Simulation summary

[optB88-vdW//rev-vdW-DF2] the reaction Ru(C2H5)Cp(CO)2* + H* → Ru(C2H5)(CO)2* + CpH* on Ru(10-15) (remark: this method puts whole depositions too far uphill): energy of reaction with all species adsorbed separately = -1.43 eV
[r2SCAN+rVV10//rev-vdW-DF2] the reaction Mo(N(CH3)2)4* → Mo(CH3NCH2)(N(CH3)2)3* + H* on Mo(110) precovered with 24.0 B per nm², 1.75 nm² cell (remark: this method puts whole depositions too far uphill; the search may have missed a lower arrangement of the layer): energy of reaction with all species adsorbed separately = -0.97 eV
[optB88-vdW//rev-vdW-DF2] reaction Ir(MeCp)(chd)* → Ir(cyclo[C(CH2)CHCHCHCH])(chd)* + H* on Ir(211), chd: 1,3-cyclohexadiene (remark: this method puts whole depositions too far uphill; a pose with a barely broken bond is lower): energy of reaction with all species adsorbed separately = -1.00 eV
[rev-vdW-DF2//r2SCAN+rVV10] methyl-functionalized amorphous SiO2 (model of SiOCH) with 2.8 Si-CH3/nm² and 1.4 OH/nm², reaction OH* + pyrrole → NC4H4* + H2O, lateral cell area: 1.45 nm² (remark: not checked against measurements; one patch of a glass that a learned potential made; the slab may have a lower form): reaction energy from the separated reactants to the adsorbed products = 0.04 eV, overall reaction energy, separated reactants to separated products = 0.37 eV, ΔE_des (gaseous product) = 0.33 eV
[optB88-vdW//rev-vdW-DF2] Ir(PF3)2(a) → Ir(PF3)(a) + PF3(a), IrAl(110), Al/Ir termination (remark: this method puts whole depositions too far uphill): energy of reaction with all species adsorbed separately = 0.13 eV
[optB88-vdW//rev-vdW-DF2] the reaction CH3OH* → CH3O* + H* on W(110) (remark: not checked against measurements): energy of reaction with all species adsorbed separately = -1.46 eV
[optB88-vdW//rev-vdW-DF2] Si-terminated NiSi2(111): SiCl2OC(CH3)(CHC(CH3)(O))* -> SiClOC(CH3)(CHC(CH3)(O))* + Cl* (remark: not checked against measurements): energy of reaction with all species adsorbed separately = -0.01 eV
[r2SCAN+rVV10//rev-vdW-DF2] metal–ligand bond cleavage on Rh(111) (Rh(cyclo[C(CH2)CHCHCHCH])(chd)* → Rh(chd)* + cyclo[C(CH2)CHCHCHCH]*), chd: 1,3-cyclohexadiene (remark: this method puts whole depositions too far uphill; the slab's lower magnetic state isn't used): energy of reaction with all species adsorbed separately = -0.23 eV